- wz-ZnO with a cation-site Ca concentration of 16.7%, zero pressure, one Zn40Ca8O48 SQS, single-domain state: HSE06 (remark: the same calculation in r2SCAN+rVV10 missed its lab check) piezo coefficient d33 19.1 pm/V, piezo coefficient d31 -8.3 pm/V, piezo coefficient d15 -10.1 pm/V, effective d33,f of a film clamped by its substrate, along c 8.82 pm/V
- gaseous TiI3, name: titanium triiodide: B2GP-PLYP-D3(BJ)//ωB97X-D3(BJ) (remark: not checked against measurements; probably a little low, as the bonds to iodine come out too short) vertical first electron affinity 1.94 eV, anion vertical detachment energy 2.65 eV
- bare (010) surface of NiSi (space group Pnma, b < a and b < c), surface Si atom (bonded to 4 Ni and Si, and to C of the adsorbate; 0.1 Å below the adsorbate-free surface's top heavy atom) beside intact adsorbed W(CO)6, adsorbed at an areal density of 0.89/nm²: r2SCAN on r2SCAN+rVV10 geometries (remark: the thin slab distorts; the surface is metastable, as it has a lower form; a bond of the surface opens) net Bader charge of the silicon atom in the ground state 1.04 e, QTAIM charge of Si in the presence of the core hole, including the hole's charge 0.16 e
- amorphous In-Zn-O with In:Zn = 5:1, O atom (bonded to 3 In; 3.46 Å from the defect) at interstitial H (charge +1; as a hydroxyl; nearest metals In at 2.5 Å, In at 2.6 Å, In at 2.7 Å, In at 2.9 Å and In at 3.0 Å): r2SCAN (remark: such values missed their lab check; a learned potential made the glass) NQCC C_Q for ¹⁷O 4.79 MHz, electric field gradient asymmetry parameter 0.12
- α-quartz SiO2(0001) surface with 9.7 geminal OH groups per nm², etch step (*O)2Si(OH)2 + H2O(g) + NH3(g) → (*O)Si(OH)3 + *OH + NH3(g) (H2O breaking the Si-O back bond, with NH3 as the proton's relay), cell area 1.44 nm²: HSE06-D3(BJ)//r2SCAN+rVV10 with a CCSD(T) cluster correction (remark: r2SCAN+rVV10 missed its lab check on barriers) activation barrier relative to the adsorbed reactants 1.51 eV, barrier height relative to the separated reactants 0.47 eV, transition-state energy relative to the adsorbed products 0.19 eV
- rutile SnO2 in P42/mnm, P on Sn's site, with the pure elements as reservoirs: HSE06 (remark: not checked against measurements) formation energy with the Fermi level at midgap 0.12 eV, lowest-formation-energy charge state at midgap 1 e, charge-state +1 formation energy (EF at the VB maximum) -1.31 eV
- decomposition of surface-bound NH2NH to surface-bound NHNH and hydrogen adatom on Mo(110): rev-vdW-DF2 (remark: this method missed its lab check) barrier height from the adsorbed reactant to the transition state 0.97 eV
- hafnon (HfSiO4), (V_Hf–V_O) defect complex, charge -3, spin 1/2, about Cs symmetry, nucleus: O with 1 Si at 1.63 Å and 2 Hf at 2.12 to 2.26 Å, 1.63 Å from the atom with the most spin, mean of 2 alike: HSE06 p-orbital spin population in the atom's PAW sphere 0.044 electrons